Calculations on a (001)-oriented Nb2O2F3 surface (C2/c, monoclinic) (film thickness 5.4 Å) with DFT-r2SCAN yield a work function of 4.65 eV.